First-principles data

Q: What does r²SCAN give for Cl solute atom in the Σ7 (321)/[-111] symmetric tilt GB in face-centred cubic Cu (Cu-site substitution, d = 0.7 Å from the GB plane, GB area per solute 0.96 nm²) (remark: this method missed its lab check)?
A: The segregation energy from substitutional solution in bulk copper (negative when the solute is bound) is -0.93 eV.